Crystal & Symmetry & Case & Functional & Remark & Result \\
\hline
L12 FePd$_3$ & Pm$\bar{3}$m, cubic & Ag-on-Pd substitution (AgPd), on 1 of 24 sublattice sites & HSE06 hybrid DFT & - & N(E) within ~0.4 eV of E$_F$ 0.360 states/eV per atom; degree of spin polarisation around E$_F$ -23.50 %; net spin magnetization integrated over the cell 36.21 μ_B; largest atomic spin magnetic moment 3.834 μ_B \\
(110) Hf$_4$MoPd surface & P4/mmm, tetragonal & film thickness 11.7 Å & r2SCAN meta-GGA & - & work function Φ 4.21 eV \\
Zr$_2$NbRh & P4/mmm, tetragonal & Pd-on-Rh substitution (PdRh), on 1 of 8 sublattice sites & DFT (PBEsol) & - & N(E) within ~0.4 eV of E$_F$ 0.963 states/eV per atom \\
Pb$_2$SnS$_2$Te & P$\bar{3}$m1, trigonal & neutral Sn-on-Pb antisite defect (SnPb), 24-atom host supercell, chemical potentials taken from the elemental phases & LAK & - & defect formation enthalpy ΔH$_f$ 0.00 eV \\
WGeAs & C2/m & (010) surface, 6.5 Å film & r2SCAN meta-GGA & - & γ$_{surf}$ 1.78 J/m2 \\
(110) CoNi$_4$ surface & I4/m, tetragonal & film thickness 7.8 Å & TM & - & magnetic moment per atom 0.92 μB per atom \\
epsilon-cobalt monosilicide & - & Ag-on-Si substitution (AgSi), on 1 of 16 sublattice sites & DFT (PBEsol) & doubtful: the moment doesn't fit the electron count, so bands are partly filled on this k-mesh & computed gap between the highest occupied and lowest unoccupied levels 0.000 eV \\
Y$_2$Rh$_3$Cu & R$\bar{3}$m, rhombohedral & Ni-on-Cu substitution (NiCu), on 1 of 4 sublattice sites & HISS & - & N(E) within ~0.4 eV of E$_F$ 0.563 states/eV per atom \\
(11$\bar{2}$0) iridium(VI) oxide surface & R$\bar{3}$c, rhombohedral & film thickness 12.0 Å & MS-PBEl & - & N(E) within ~0.2 eV of E$_F$ 0.499 states/eV per atom \\
SrRhO6I & P312 & - & HSE06 hybrid DFT & - & mean atomic volume 13.9 Å^3/atom \\
SnSbAs2 & R3m & Bi substituting for Sn, 14.3% Bi & DFT-LDA & - & N(E) within ~0.4 eV of E$_F$ 0.398 states/eV per atom \\
RbNaAgSb & P2$_1$/m, monoclinic & neutral Ag-on-Sb antisite defect (AgSb), simulation box of 32 atoms & revPBE0 & - & largest atomic spin magnetic moment 0.000 μ_B \\